the Bethe-Salpeter equation for an X-ray absorption spectrum (on r2SCAN's bands) run on C1 Ca2 F2 N2 (space group No. 164) finished: σ_abs at the first C K-edge XAS peak (BSE) = 14.1 Mb
the Bethe-Salpeter equation for an X-ray absorption spectrum (on r2SCAN's bands) run on C2 Cl4 F2 (space group No. 62), element: C, site: C2 (remark: at one of C's 2 sites) finished: σ_abs at the first C K-edge XAS peak (BSE) = 6.30 Mb
the Bethe-Salpeter equation for an X-ray absorption spectrum (on r2SCAN's bands) run on Ag2 C2 Ca1 O6 (space group No. 2) finished: σ_abs at the first C K-edge XAS peak (BSE) = 8.50 Mb
the Bethe-Salpeter equation for an X-ray absorption spectrum (on r2SCAN's bands) run on As1 C2 F13 S1 (space group No. 14) (remark: at one of C's 2 sites) finished: σ_abs at the first C K-edge XAS peak (BSE) = 5.70 Mb
the Bethe-Salpeter equation for an X-ray absorption spectrum (on r2SCAN's bands) run on C6H2F4 (space group No. 14) (remark: at one of C's 3 sites) finished: σ_abs at the first C K-edge XAS peak (BSE) = 5.20 Mb
the Bethe-Salpeter equation for an X-ray absorption spectrum (on r2SCAN's bands) run on Tb2CI2 (space group P-3m1) finished: σ_abs at the first C K-edge XAS peak (BSE) = 0.90 Mb
the Bethe-Salpeter equation for an X-ray absorption spectrum (on r2SCAN's bands) run on C1 F2 Pr2 (space group No. 164) finished: σ_abs at the first C K-edge XAS peak (BSE) = 2.60 Mb
the Bethe-Salpeter equation for an X-ray absorption spectrum (on r2SCAN's bands) run on dolomite-type Mg0.5Cd0.5CO3 finished: σ_abs at the first C K-edge XAS peak (BSE) = 8.90 Mb